Calculated properties

## a 6-atom Pt cluster on Ru(0001), with a quarter layer of O in hcp hollows (2×2), lowest form found, unreacted with the surface
DFT (PBEsol) results
remark: the same calculation in r2SCAN+rVV10 missed its lab check; a larger cell may hold a lower, longer shape; rests on an intact structure that is metastable against reacting with the surface
cluster binding energy per atom vs. separated adatoms on the surface (positive = bound): 0.49 eV
dissociation energy for loss of one atom as an isolated adatom: 0.70 eV
energy per metal atom referenced to the bulk phase of the metal: 0.79 eV
ΔE of fission into supported clusters of size 4 and 2: 1.03 eV
ΔE of fission into supported clusters of size 3 and 3: 0.73 eV

## BF3 adsorbed on Mo(110), with half a layer of O in threefold hollows (2×1), coverage 0.89 per nm², intact
vdW-DF2 results
remark: not checked against measurements
electronic adsorption energy ΔE_ads, exothermic negative: -0.49 eV

## gaseous TaCl4(OH), name: tetrachloro(hydroxo)tantalum
binary-encounter-Bethe (BEB) theory on Hartree-Fock orbitals with an ωB97M-V threshold results
remark: not checked against measurements; Hartree-Fock's electronic state may differ from DFT's
peak total electron-impact ionisation cross-section: 16.8 Å²
incident electron energy at maximum ionization cross section: 76 eV

## gaseous SbO, name: antimony monoxide
ωB97X-D3(BJ) results
net Hirshfeld charge on the Sb atom: 0.40 e
net Hirshfeld charge on the O atom: -0.40 e
Hirshfeld spin on Sb: 0.78
Hirshfeld spin on O: 0.22

## wurtzite GaN with La on 33.3% of the cation sites, (0001) film at +3% biaxial strain, one quasi-random Ga32La16N48 cell
DFT (r2SCAN) results
remark: not checked against measurements
squared thickness-mode coupling factor k_t²: 3.1 %

## *CH3CH2CH2 → *CH3CHCH2 + *H on the Al/Sc-terminated Al3Sc(111) facet
rev-vdW-DF2 results
remark: this method missed its lab check
E_TS − E_IS, with the adsorbed reactant as initial state: 0.75 eV

## a-In–Ga–Zn–O with cation ratio In:Ga:Zn = 3:1:2, O atom (bonded to 1 Ga and 3 Zn; 3.46 Å from the defect) at an O vacancy (charge +2; the missing O was bonded to 1 In, 1 Ga and 2 Zn; nearest metals Zn at 2.6 Å, Zn at 2.9 Å, Ga at 3.1 Å, In at 3.1 Å and In at 3.4 Å)
LAK on r2SCAN geometries results
remark: such values missed their lab check; a learned potential made the glass; includes a lasting rearrangement of the glass
¹⁷O NMR quadrupolar coupling parameter C_Q: 3.17 MHz

## Ir(111)-(2×2) with 0.25 ML of O in fcc sites, C atom (bonded to H, C and N, and to O of the surface) of intact adsorbed pyrrole, coverage 0.98 per nm²
r2SCAN ΔSCF on r2SCAN+rVV10 geometries results
remark: its lab check passed, but had no case like this; a bond of the surface opens
C 1s XPS peak position on a Fermi-referenced binding-energy scale calibrated with one measured line: 286.39 eV

## amorphous-phase InGaZnO4, Ga atom (bonded to 5 O; to 4 O without the defect; 3.93 Å from the defect) at interstitial H (charge -1; as a hydroxyl; nearest metals Zn at 2.4 Å, In at 2.6 Å, In at 2.6 Å, Zn at 2.8 Å and In at 3.2 Å)
DFT (r2SCAN) results
remark: such values missed their lab check; a learned potential made the glass; it may ionize in a larger cell; metals trap two of the electrons, and in HSE06 such forms are almost never as stable as charge +1; includes a lasting rearrangement of the glass; the sign means little, as η is near 1
⁷¹Ga QCC (C_Q): -17.2 MHz
electric-field-gradient (EFG) asymmetry η: 0.93

## elementary step CH3NCH* → CH3NC* + H* on β-Mo2N(001) (Mo/N termination)
harmonic transition-state theory on r2SCAN+rVV10//rev-vdW-DF2 results
remark: the same calculation in rev-vdW-DF2 missed its lab check on barriers
base-10 logarithm of the forward reaction rate constant in s⁻¹ at 200 °C: 8.8
base-10 logarithm of the forward reaction rate constant in s⁻¹ at 300 °C: 9.6
base-10 logarithm of the forward reaction rate constant in s⁻¹ at 400 °C: 10.2
log₁₀(k_−1/s⁻¹), reverse step, per site with θ = 1 for each reacting adsorbate, T = 300 °C: 8.4

## elementary step *CH2NH → *CHNH + *H on tetragonal-phase MoSi2(110) with mixed Mo/Si termination
rev-vdW-DF2 results
remark: not checked against measurements
energy change of the surface reaction, each species adsorbed on its own: -0.06 eV

## aqueous conversion of [Ga(HP2O7)(OH)(H2O)3]⁻ (octahedral, singlet, ligand bound by 2 phosphoryl O, protonated at phosphoryl O) to [Ga(HP2O7)(OH)(H2O)2]⁻ (trigonal bipyramidal, singlet, ligand bound by 2 phosphoryl O, protonated at phosphoryl O), balanced by liquid water; ligand, in any protonation state: pyrophosphate
ωB97M-V/SMD//B3LYP-D4 with no outer waters results
remark: not checked against measurements
standard Gibbs energy change (ΔG°, 25 °C): 6.3 kJ/mol

## antipolar orthorhombic (Pbca) ZrO2 with Ce on 18.8% of the cation sites, stress-free, one quasi-random Zr26Ce6O64 cell
DFT (r2SCAN) results
remark: not checked against measurements
theoretical band gap (counting any defect levels): 2.3 eV

## wurtzite Al0.75Sc0.25N with silicon substituted on 6.25% of cation sites and a compensating cation-vacancy concentration of 2.08% of cation sites, (0001) film at +1% biaxial strain, one quasi-random Al32Sc12Si3N48 cell
r2SCAN+rVV10 results
mean BEC of Al perpendicular to c: 2.63 e
mean Born dynamical charge of Al along [0001] or [001] (c axis): 2.75 e
mean BEC of Sc perpendicular to c: 2.99 e
mean Born dynamical charge of Sc along [0001] or [001] (c axis): 3.32 e
mean BEC of Si perpendicular to c: 3.21 e
mean Born dynamical charge of Si along [0001] or [001] (c axis): 3.39 e

## a-In–Ga–Zn–O with cation ratio In:Ga:Zn = 1:3:6, In atom (bonded to 5 O; 3.65 Å from the defect) at an O vacancy holding one H (charge -1; as H on metal; the missing O was bonded to 1 Ga and 2 Zn; nearest metals Ga at 1.5 Å, Zn at 1.7 Å, Zn at 1.8 Å, Zn at 2.7 Å and Ga at 3.3 Å)
HSE06 on r2SCAN geometries results
remark: such values missed their lab check, which had only other elements; a learned potential made the glass; metals trap two of the electrons, and in HSE06 such forms are almost never as stable as charge +1; the sign means little, as η is near 1
¹¹⁵In quadrupolar coupling constant C_Q: -137 MHz

## Ge DB backed by three Ge atoms near the Ge(001)/GeO2 interface, 1.5 Å into the Ge from interface 2, total charge +1, reaction: Ge-H → bare Ge + H in a nearby bond
HISS + transition-state theory with a kT/h prefactor results
remark: one path at one site in one model; more than one step, with one saddle converged; a carrier stays in the bands, so the reacting atoms have another charge; not checked against measurements
log10 k_f (k_f in s⁻¹, ZPE-corrected) at 125 °C: -11.9
log10 k_f (k_f in s⁻¹, ZPE-corrected) at 400 °C: -1.5

## an O vacancy in amorphous In-Ga-Zn oxide (In:Ga:Zn = 5:1:6), 162-atom sample no. 3, Fermi level at the conduction band minimum, against ½O2
DFT (r2SCAN) results
remark: a learned potential made the glass; not checked against measurements
minimum formation energy among the sites for charge +2: 1.18 eV

## Co + Ru system (two neutral atoms in free space), lowest electronic state found, spin-unrestricted
scalar-relativistic r2SCAN results
⟨S**2⟩ at r = 0.7 Å: 3.79
⟨S**2⟩ at r = 0.8 Å: 3.83
⟨S**2⟩ at r = 0.9 Å: 3.92
⟨S**2⟩ at r = 1 Å: 0.88
⟨S**2⟩ at r = 1.1 Å: 0.94
⟨S**2⟩ at r = 1.2 Å: 0.94

## isolated Li adatom on an unsupported 1T-SnS2 monolayer
r2SCAN+rVV10 results
remark: depends on the cell's size; not checked against measurements
E_form (neutral, bcc Li reference): -1.24 eV

## SiCl3 on clean Cu(111), coverage 1.14 per nm², intact
r2SCAN+rVV10 results
remark: this method missed its lab check
electronic adsorption energy ΔE_ads, exothermic negative: -2.51 eV

## single Na atom on freestanding pristine monolayer 1T-ZrS2
RPBE on r2SCAN+rVV10 geometries results
remark: the same calculation in r2SCAN+rVV10 missed its lab check; may not be converged
saddle-point energy for permeation relative to the free atom: 2.01 eV

## bilayer of a-HfO2 on top of a-InGaZn4O7, O atom (bonded to 4 Hf at 2.01 to 2.80 Å; 2.6 Å into the amorphous HfO2 from the interface) in a stack
r2SCAN ΔSCF on HSE06 geometries results
remark: atoms' shifts narrowly missed their lab check; one small model of the interface; includes this model's interface dipole
O 1s chemical shift from the average binding energy in the bulk-like region of the amorphous InGaZn4O7: -0.82 eV

## first transition state in the aqueous oxidation of the Si-H bond of Si(SiH3)F2-H (a cluster model of silicon) by peracetic acid, 3 further explicit waters, etchant at 1 mol/L, multistep oxidation; at this point: Si-O forms and H transfer
B3LYP-D4/C-PCM results
distance between the central Si and the leaving H: 1.477 Å
magnitude of the imaginary wavenumber: 423 cm-1
length of the forming Si–O bond: 2.080 Å
entering group–reaction centre–leaving group angle: 77 degrees

## otherwise uncovered (10-10) surface of AlN, reaction H* + H* → H2(g) (recombinative desorption) at two bonded surface atoms (Al-H and N-H), 1.23 nm² cell
r2SCAN+rVV10 results
remark: this method missed its lab check on barriers
activation energy barrier (E_a): 1.86 eV
backward barrier from the adsorbed products: 0.42 eV

## zincblende Ge0.5Si0.5, ordered model
DFT (PBEsol) results
diagonal element of the isotropic on-site force-constant matrix of Si: 12.3 eV/Å²

## hydroxylated (-111) surface of monoclinic HfO2 with 2.3 terminal and 2.3 bridging OH groups per nm², N atom (bonded to 2 C and Ta; one of 5 alike) of intact adsorbed Ta(NMe2)5, coverage 0.76 per nm²
HSE06 ΔSCF on r2SCAN+rVV10 geometries results
remark: not checked against measurements; at best metastable, as a reacted form is lower
core-level N 1s binding-energy shift (relative to N bonded to 2 C and Ta in gaseous Ta(NMe2)5, 1.45, 1.45 and 2.04 Å from its heavy neighbours): -0.70 eV

## diamond-cubic Ge in Fd-3m, C on Ge's site next to interstitial H, net spin 1 μB at charge 0 and 0 μB at charge -1, in a metastable form at charge -1
DD-r2SCAN results
remark: from an extrapolated curve; such barriers missed their lab check, and real ones can be far lower
classical hole trapping barrier from configuration-coordinate potential energy curves, defect charge -1 before capture: 0.09 eV

## wurtzite GaN with Dy on 8.33% of the cation sites, stress-free, one quasi-random Ga44Dy4N48 cell
hybrid DFT (HSE06) results
remark: not checked against measurements
lattice parameter a: 3.240 Å
cell length c: 5.218 Å

## gas-phase DI channel e⁻ + Mo(O)H → 2e⁻ + MoH⁺ + O
PBE0-D3(BJ)//ωB97X-D3(BJ) results
remark: not checked against measurements
thermochemical reaction threshold ΔE(0 K): 13.33 eV

## HfCuGa in No. 194, r2SCAN structure
r2SCAN + SOC results
remark: the lattice has imaginary phonons at 295 K in one or more functionals
average Fermi velocity: 5.18 ×10⁵ m/s

## 5-layer stack of GaS in AbbA CaaC AbbA CaaC AbbA stacking, sites lettered from the bottom, anions in capitals
DFT-LDA results
remark: not checked against measurements
separation of the closest atomic planes of layers 1 and 2 (numbered bottom to top): 3.024 Å
separation of the closest atomic planes of layers 2 and 3 (numbered bottom to top): 3.017 Å
separation of the closest atomic planes of layers 3 and 4 (numbered bottom to top): 3.017 Å
separation of the closest atomic planes of layers 4 and 5 (numbered bottom to top): 3.024 Å

## gaseous BHCl, name: chlorohydridoboron
ωB97M-V//ωB97X-D3(BJ) results
remark: not checked against measurements
vertical ionization potential: 8.59 eV
vertical electron affinity (VEA): 0.22 eV
EA_adiab: 0.73 eV
first VDE of the corresponding monoanion: 1.31 eV